{"compound": "amorphous In-Ga oxide (In:Ga = 1:5)", "system": "H atom (neighbours Ga at 1.58 Å (which has 3 O), In at 2.16 Å (4 O); nearest O at 2.46 and 2.58 Å) at an O vacancy with one H 3.0 Å away (charge 0; as H on metal; the missing O was bonded to 3 Ga; the metals nearest to the vacant site are Ga at 1.6 Å, Ga at 1.8 Å, Ga at 2.2 Å, Ga at 3.5 Å and Ga at 3.5 Å)", "method": "r2SCAN", "remark": "not checked against measurements; a learned potential made the glass; this form is never the stable one in HSE06", "¹H isotropic hyperfine coupling constant [MHz]": 6.4, "principal hyperfine parameter A_ii of ¹H (smallest in magnitude) [MHz]": 4.3, "second-strongest principal hyperfine coupling to the hydrogen-1 nucleus [MHz]": 4.6, "¹H hyperfine coupling tensor principal component (largest in magnitude) [MHz]": 10.4}
{"compound": "gas-phase dissociative ionization e⁻ + ScCl3(py) → ScCl2(py) + Cl⁺ + 2 e⁻", "system": "py: pyridine", "method": "r2SCAN-D4//ωB97X-D3(BJ)", "remark": "not checked against measurements", "thermochemical onset at 0 K [eV]": 18.33}
{"compound": "(0001) surface of α-quartz SiO2 with 9.7 geminal silanols per nm², after 6.3 OH/nm² have been substituted by Cl", "system": "one impact of a neutral 50 eV Ar atom, incident along the normal, on a line that passes 1.52 Å from Cl 0.7 Å above the top and 1.33 Å from O 2.2 Å below the top, slab at 0 K, at the moment of the greatest force on the projectile", "method": "r2SCAN+rVV10 on r2SCAN geometries", "remark": "not checked against measurements; one trajectory, not a mean", "potential energy U, with U = 0 for the slab at rest and the projectile infinitely far away [eV]": 12.28}
{"compound": "Ni2Al3", "space_group": "P-3m1, trigonal", "system": "freestanding (10-10) thin film (t = 0.76 nm), 7 atomic layers, both faces Al-terminated", "method": "RPBE on rescaled r2SCAN geometries", "remark": "this method missed its lab check on elements' work functions", "electron work function [eV]": 3.94}
{"compound": "H-terminated Ge(111) (one H per surface Ge atom)", "system": "etch step (*Ge)SiI3 → *GeI + SiI2(g) (SiI2 leaving), 1.25 nm² cell", "method": "r2SCAN+rVV10", "outward dipole difference per cell, μ_final − μ_initial, between the surfaces after and before the step, with any gaseous product desorbed [e Å]": -0.03}
{"compound": "one argon atom introduced into the amorphous Ta36Si14N50 structure", "system": "mean over cells", "method": "r2SCAN", "remark": "not checked against measurements; the glass itself settled at a site, which makes this unsure; a most stable site has a host atom moved to another place, and a lower one may have been missed; a learned potential made the glass", "zero-point correction to the solution energy at the most stable site (from Ar gas) [eV]": 0.04}
{"compound": "unpassivated a-InGaZnO4", "system": "one impact of a neutral 5 eV Cl atom, incident along the normal, aimed at a point 0.1 Å from the highest In atom, on a line that passes 1.69 Å from O at the top and 0.10 Å from In 1.2 Å below the top, slab at 0 K, depths below the host's highest atom, negative above it", "method": "r2SCAN molecular dynamics", "remark": "one trajectory, not a mean; a learned potential made the glass", "potential energy change at 91.3 fs [eV]": 2.65, "potential energy change at 130.3 fs [eV]": 3.34, "potential energy change at 171.7 fs [eV]": 2.33, "potential energy change at 212.1 fs [eV]": 3.30}
{"compound": "reaction NiCp(NO)(g) → Ni(s) + 5/2 C2H2(g) + NO(g)", "method": "r2SCAN+rVV10//rev-vdW-DF2", "remark": "this method missed its lab check, putting depositions too far uphill", "ΔE_el for the reaction [eV]": 6.34, "free energy change of the reaction at 200 °C, 1 bar of each gas [eV]": 4.08, "free energy change of the reaction at 300 °C, 1 bar of each gas [eV]": 3.66, "free energy change of the reaction at 400 °C, 1 bar of each gas [eV]": 3.24}
{"compound": "Ti(CH3CH(CH3)O)4 adsorbed on Si-terminated C54-TiSi2(111) precovered with 4.4 I per nm²", "system": "1.82 nm² cell", "method": "r2SCAN+rVV10//rev-vdW-DF2", "remark": "the same calculation in rev-vdW-DF2 missed its lab check on clean surfaces; it binds differently on the clean surface", "shift in adsorption energy vs. the clean surface (positive if weaker) [eV]": 1.25}
{"compound": "perovskite cell of 8 BaTiO3 units with co-substitution of 1 Ti by Sc and 1 O by F", "system": "lowest arrangement found, stress-free, space group Cm, pseudocubic axes a ≤ b ≤ c", "method": "LDA", "remark": "not checked against measurements", "unit-cell edge length a [angstrom]": 3.954, "unit cell parameter b [angstrom]": 3.954, "length of lattice vector c [angstrom]": 4.002, "formula unit volume V_fu [Å3]": 62.56, "average inter-octahedral bond angle at the shared anions [degrees]": 174.3, "largest cell-angle deviation Δθ_max from 90° [degrees]": 0.1}
{"compound": "Mo", "space_group": "Im-3m, cubic", "system": "randomly distributed substitutional Rh on Mo sites, 3.0 per 100 lattice sites", "method": "PBEsol", "electronic density of states at the Fermi energy, N(E_F) [states/(eV atom)]": 0.68}
{"compound": "CuInP2S6-type monolayer of AgLaP2Se6", "system": "relaxed from a polar start, dipole pointing down", "method": "PBEsol with spin-orbit coupling", "remark": "not checked against measurements", "zone-center VBM energy with the top-side vacuum level set to zero [eV]": -5.782, "CBM energy at the Γ point referenced to the top-surface vacuum level [eV]": -4.210}
{"compound": "bare m-ZrO2(-111) with adsorbed MoOCl4", "system": "coverage 0.75 per nm², intact", "method": "r2SCAN+rVV10", "remark": "partly dissociated, with a bond stretched by over 18%", "adsorbate net charge from Bader analysis [e]": -0.38, "change in vacuum level on adsorption [eV]": 0.80}
{"compound": "Mo(NH3)Cp2 adsorbed on Mo/N-terminated β-Mo2N(001)", "method": "rev-vdW-DF2", "remark": "an adsorbate's ring lies on the surface, and has nearly left its metal", "carbon–hydrogen bond length in the adsorbate [angstrom]": 1.15, "molybdenum–nitrogen bond length in the adsorbate [angstrom]": 2.29}
{"compound": "cluster of 3 Ir atoms on the 2×1-reconstructed Si(100) surface with one Cl adsorbed on each dimer atom", "system": "lowest form found, including any reaction with the surface", "method": "rev-vdW-DF2", "remark": "the same calculation in r2SCAN+rVV10 missed its lab check; may include a change of the surface itself; an atom lies within the surface; the lowest form lies wholly beneath the top layer; it reacts with the surface, and a lower structure may well be missing", "E_form per atom (vs. bulk metal) [eV]": 0.79}
{"compound": "diffusion of the Si self-interstitial along the (211) twin boundary in C11b WSi2", "method": "RPBE", "remark": "not checked against measurements", "migration barrier in the easiest direction minus the bulk's, plus the segregation energy [eV]": -3.28}
{"compound": "thermal ALD of ZrSi2 on Si-terminated ZrSi2(021) (axes c < a < b) from Zr(CH3O)(MeCp)2(CH3), then SiH2Cl2", "system": "doses: 10 Pa for 2 s then 100 Pa for 10 s, with 5 s purges", "method": "a mean-field microkinetic model on optB88-vdW//rev-vdW-DF2 (worse than guessing on published processes)", "remark": "this model missed its lab check; the model has no sink for the precursor's carbon, so any that stays limits growth; some by-products' volatility is assumed; no growth of ZrSi2, with solid C favoured; that may be false, as this functional puts deposition too far uphill", "net number of Si atoms deposited per unit area per cycle at 300 °C [atoms/nm²]": 0.00, "net number of Zr atoms deposited per unit area per cycle at 300 °C [atoms/nm²]": 0.00}
{"compound": "polar orthorhombic (Pca21) HfO2 with Al on 12.5% of the cation sites and compensating vacancies on 3.12% of the O sites", "system": "(001) film at 0% biaxial strain, one quasi-random Hf28Al4O62 cell, uniform polarization reversal with oxygen crossing the cation planes, through Pbcm", "method": "r2SCAN+rVV10", "remark": "this method missed its lab check; a more distorted form of the stress-free polar phase is lower; real films switch at far lower fields", "homogeneous-switching coercive field from the path's steepest slope, forward [MV/cm]": 19.4, "backward-switching intrinsic E_c, from the steepest gradient of the energy–polarization path [MV/cm]": 18.4}
{"compound": "TaAl3", "space_group": "I4/mmm, tetragonal", "system": "D022 structure, under a constant hydrostatic pressure of 4 GPa, in tension along [100], other stresses relaxed, stress and strain counted from the hydrostatic state", "method": "r2SCAN", "separation of the tantalum–aluminum neighbours most extended by the load at 12.5% applied tensile strain [angstrom]": 3.003}
{"compound": "HfO2", "space_group": "Pca21", "system": "interstitial Co, in the lowest form on its migration path", "method": "r2SCAN", "remark": "not checked against measurements", "relaxation volume ΔV_rel of the 0 charge state [Å3]": 8.7}
{"compound": "subsurface interstitial B under the W(100) surface", "system": "1.2 B atoms/nm², most stable site up to 2.15 Å deep", "method": "rev-vdW-DF2", "remark": "a host atom moved far off its site", "signed vertical distance of B above the clean slab's top atoms [angstrom]": -0.75, "distance between B and the closest W atom [angstrom]": 2.18, "B Bader charge [e]": -0.92}
{"compound": "amorphous In-Ga-Zn oxide (In:Ga:Zn = 1:2:1)", "system": "O atom (bonded to 2 In, 1 Ga and 1 Zn; 3.08 Å from the defect) at an O vacancy holding two H (charge +2; as one H on metal and a hydroxyl; the missing O was bonded to 2 Ga and 1 Zn; nearest metals Ga at 1.7 Å, Zn at 2.1 Å, Ga at 2.9 Å, Ga at 3.1 Å and Zn at 3.3 Å)", "method": "r2SCAN", "remark": "not checked against measurements; a learned potential made the glass; includes a lasting rearrangement of the glass; without the cell's charged background, about 0.2 eV higher per unit of positive charge; with the core hole its sign may differ", "ΔE_B(O 1s, initial state) with respect to the pristine-film O average [eV]": 0.31, "change in the atom's initial-state O 1s binding energy on introducing the defect [eV]": 0.38}
{"compound": "an extra Ar atom in amorphous WN", "system": "mean over cells, most stable site half filled in equilibrium with ideal Ar gas", "method": "r2SCAN", "remark": "not checked against measurements; a most stable site has a host atom moved to another place, and a lower one may have been missed; a learned potential made the glass", "log₁₀(P_gas/1 bar) at T = 25 °C": 71.5, "log₁₀(P_gas/1 bar) at T = 100 °C": 58.5, "log₁₀(P_gas/1 bar) at T = 400 °C": 35.4}
{"compound": "product complex of the gas-phase protolysis Rh(Me-amd)(CO)2 + CH3SH → Rh(CH3S)(CO)2 + HMe-amd", "system": "singlet; HMe-amd: N,N'-dimethylacetamidine, Me-amd: N,N'-dimethylacetamidinate", "method": "ωB97X-D3(BJ)", "distance between the Rh and N atoms whose bond is broken in the reaction [angstrom]": 2.11, "Mayer bond order (MBO) of the Rh–N bond cleaved during the reaction": 0.36, "distance between the H and S atoms whose bond is broken in the reaction [angstrom]": 2.91, "Mayer bond order (MBO) of the H–S bond cleaved during the reaction": 0.02, "Rh-S internuclear distance for the bond formed in going from reactants to products [angstrom]": 2.31, "bond order (Mayer) of the Rh–S bond formed on going from reactants to products": 0.87}